Simulation summary

Formula  Space group  Case  Theory  Remark  E_form [eV atom⁻¹]  observed
AuSbTe  No. 15  -  vdW-DF2  doubtful: it includes the strain energy of another functional's geometry  -0.01  -
VPd3  Pm-3m  -  PET-OMat-S (machine-learned potential)  -  -0.24  -
Ag2S2SeSn  No. 36  -  HSE06  -  -0.33  -
Cs2Ga3  No. 139  -  r2SCAN+SOC  doubtful: it includes the strain energy of another functional's geometry  -0.22  -
NbS10Sn2Ti2  No. 12  2D sheet, 1 layer  HSE06+D3(BJ)  doubtful: it includes the strain energy of another functional's geometry  -0.93  -
Cr3W2  C2/m  -  r2SCAN  -  0.25  -
silicon monotelluride  No. 164  2D sheet, 1 layer  PET-MAD-S 1.6 (machine-learned potential)  doubtful: it includes the strain energy of another functional's geometry  0.05  -
aluminium sulphide  No. 109  -  r2SCAN+D3(BJ)  doubtful: it includes the strain energy of another functional's geometry  -1.28  Al2S3 (P61): formation enthalpy = -172.9 kcal/mol, or -1.5 eV/atom (298 K, combustion microbomb calorimetry)